First-principles data

compound	case	method	remark	shortest bond length Ru-Ru [Å]	longest bond length Ru-Ru [Å]	bond length Ru-Cl (to the adsorbate) [Å]
Ru(0001) (clean surface)	surface Ru atom (bonded to 9 Ru, and to Cl of the adsorbate; level with the adsorbate-free surface's top heavy atom; one of 3 alike) beside reacted BCl3 (split into BCl2 (on Ru) and Cl (on Ru)), coverage 0.99 per nm²	r²SCAN+rVV10	other products may be lower	2.58	2.74	2.46